Computed values

Compound, Space group, System, Method, Change of volume to the α-NaFeO2-type form [%], Theoretical change of the functional's gap to the α-NaFeO2-type form [eV]
CuHgTe2, I-42d, type: NaFeO2, the relaxation of a second structure type (r2SCAN), -18.0, 0.00
chalcopyrite MgGeP2, -, type: NaFeO2, the relaxation of a second structure type (LDA), -20.0, -1.24